Q: What does PBEsol give for a substitutional aluminum impurity at the iron site in MnFe (space group P-6m2) (1 of 18 replaced)?
A: The ΔE_sub is 0.06 eV.

Q: What does BEEF-vdW give for the (110) surface of Fr3Bi (space group Fm-3m) (9.9 Å film) (remark: doubtful: it includes the strain energy of another functional's geometry)?
A: The surface energy is 0.17 J/m^2.

Task: estimate the r2SCAN+SOC result for a neutral In vacancy in La5Ag2In (space group I4/mcm) (32-atom cell, from the pure elements) (remark: doubtful: it includes the strain energy of another functional's geometry).
Answer: defect formation enthalpy ΔHf 2.43 eV

Task: estimate the WC result for Zr6AlCrO2 (space group Amm2).
Answer: density of states N(E) averaged over approximately EF ± 0.4 eV 0.751 states/eV per atom

Task: estimate the PBEsol result for Rb2CaZnF6 (space group Fm-3m).
Answer: calculated widest band gap in the vicinity of the Fermi level 5.495 eV and calculated HOMO-LUMO gap 5.495 eV

Q: What does HSE06 give for the (11-20) facet of ordered In0.6Al0.4P0.2Sb0.8 (space group R3m) (t_film = 6.6 Å)?
A: The IP is 5.25 eV.

Task: estimate the LDA result for the (110) surface of Ba2Zr3O8 (space group C2/m) (17.2 Å film).
Answer: IP 5.36 eV

Q: What does r²SCAN give for the neutral hydrogen interstitial in RuSn (space group Pm-3m) (32-site supercell) (remark: doubtful: the moment doesn't fit the electron count, so bands are partly filled on this k-mesh)?
A: The cell spin magnetic moment is 1.593 μB and the highest spin magnetic moment among all atomic sites is 0.177 μB.

Task: estimate the HSE06 result for the (110) surface of Ti5In4Ga (space group P4/mmm) (6.2 Å film) (remark: doubtful: it includes the strain energy of another functional's geometry).
Answer: surface energy 1.52 J/m^2

Task: estimate the HSE06 result for the (110) facet of IrRhGe4 (space group I4_1/amd) (t_film = 4.2 Å).
Answer: calculated band-gap energy 0.00 eV

Task: estimate the PBEsol result for the (10-11) facet of Ta3C2 (space group R-3c) (t_film = 9.0 Å).
Answer: surface energy 3.65 J/m^2

Q: What does HSE06@PBE give for the (110) facet of antifluorite dilithium sulfide (space group Fm-3m) (t_film = 16.1 Å)?
A: The electron affinity (EA) is 1.65 eV.

Q: What does r²SCAN give for the (010) facet of ZrPd2Si2 (space group Cmc2_1) (t_film = 22.4 Å)?
A: The average nearest-neighbor distance is 2.447 Å, the film thickness t from the outermost nuclear positions is 21.33 Å and the closest atom–atom distance is 2.310 Å.

Task: estimate the r²SCAN result for the (110) facet of PtNi5 (space group P4/mmm) (t_film = 5.5 Å).
Answer: density of states N(E) averaged over approximately EF ± 0.2 eV 1.355 states/eV per atom, spin polarization around the Fermi energy -71.55 % and highest spin magnetic moment among all atomic sites 0.954 μB

Q: What does r²SCAN give for a (100) film of TiFePt2 (t_film ≈ 8 Å, surface ∥ parent {110}_tet, Ru replacing the outermost Fe) (remark: doubtful)?
A: The net spin moment is 0.40 μB/atom.

Q: What does r²SCAN give for the (110) facet of RuCo2Al3 (space group P4/mmm) (t_film = 4.1 Å) (remark: doubtful)?
A: The net spin moment is 0.53 μB/atom.

Task: estimate the PBEsol result for La2Ir2O7 (space group Fd-3m).
Answer: density of states N(E) averaged over approximately EF ± 0.4 eV 0.402 states/eV per atom

Q: What does SevenNet-l3i5 (machine-learned potential) give for Nb3Pd2 (space group I4/mmm)?
A: The C44 is 48.47 GPa, the VRH Poisson's ratio is 0.443, the aggregate compressional wave velocity VP is 4.752 km s⁻¹, the transverse wave speed cT in a polycrystalline solid is 1.520 km s⁻¹ and the θD^el is 200.7 K.
When Nb0.6Pd0.4 (alloy, α-Mn type, I-43m) is measured, the Debye temperature is 333 K.

Q: What does LDA give for Ti4ZnN3 (space group P6_3/mmc)?
A: The enthalpy of formation is -1.92 eV per atom.

Q: What does HSE06 give for the (101) facet of LuPb2 (space group I4/mmm) (t_film = 10.9 Å)?
A: The calculated band-gap energy is 0.00 eV.

Task: estimate the r2SCAN+D3(BJ) result for neutral antisite tungsten on the niobium sublattice (site 2 of 2) in NbWS4 (space group R3m) (36-site supercell).
Answer: density of states N(E) averaged over approximately EF ± 0.4 eV 0.324 states/eV per atom

Task: estimate the PET-OMat-S (machine-learned potential) result for the (100) facet of Ag2ZnIn (space group I4/mmm) (t_film = 6.2 Å).
Answer: surface energy 0.65 J/m^2

Task: estimate the optB88-vdW result for the (11-20) surface of AuGaS2 (space group R-3m) (3.6 Å film).
Answer: electron affinity (EA) 4.20 eV

Task: estimate the r²SCAN result for the (110) facet of VMoFe2 (space group P4/mmm) (t_film = 5.8 Å) (remark: doubtful).
Answer: calculated band-gap energy 0.00 eV

Q: What does r2SCAN+SOC give for a substitutional lithium impurity at the magnesium site in MgZnGaAl2 (space group I4mm) (1 of 5 replaced)?
A: The density of states N(E) averaged over approximately EF ± 0.4 eV is 0.206 states/eV per atom.

Task: estimate the rev-vdW-DF2 result for BaMg2AuAg (space group I4mm).
Answer: density of states N(E) averaged over approximately EF ± 0.4 eV 0.493 states/eV per atom

Q: What does LDA give for the neutral hydrogen interstitial in Mg2ScPd3 (space group P4/mmm) (24-atom cell, chemical potentials of the pure elements) (remark: doubtful: it includes the strain energy of another functional's geometry)?
A: The defect formation enthalpy ΔHf is -0.51 eV.

Task: estimate the PBEsol result for the neutral zirconium self-interstitial in ScHfZr6 (space group P-6m2) (24-atom cell, chemical potentials of the pure elements).
Answer: defect formation enthalpy ΔHf 2.80 eV

Task: estimate the TPSS result for ordered Zr0.5Ti0.5Ni2Si6 (space group C2/m).
Answer: density of states N(E) averaged over approximately EF ± 0.4 eV 0.424 states/eV per atom

Task: estimate the r2SCAN+D3(BJ)-ATM result for a substitutional calcium impurity at the strontium site (site 1 of 2) in Sr2CuGa (space group R3m) (1 of 14 replaced).
Answer: density of states N(E) averaged over approximately EF ± 0.4 eV 0.740 states/eV per atom

Q: What does HSE06 give for a (001) film of Au5Cu4 (roughly 7 Å in thickness, outermost Au sites occupied by Ag)?
A: The calculated band-gap energy is 0.00 eV.

Task: estimate the DD-RSH-CAM result for a neutral phosphorus vacancy (site 2 of 6) in In4GaAlP6 (space group P3m1) (48-site supercell).
Answer: calculated widest band gap in the vicinity of the Fermi level 0.261 eV and calculated HOMO-LUMO gap 0.000 eV